DFT (r2SCAN) gives the (211) surface of La4Ir6O19 in I23 a surface energy of 1.41 J/m².
r2SCAN+rVV10 predicts that Sr4SiAs4 in P-43n has a volume of 28.5 Å³ per atom.
r2SCAN+U gives hafnium vanadium oxide (HfV3O6) in No. 1 a volume of 10.9 Å³ per atom.
DFT (r2SCAN) predicts that rhenium iridium boride (Re2IrB6) in No. 63 has a formation energy of -0.34 eV per atom.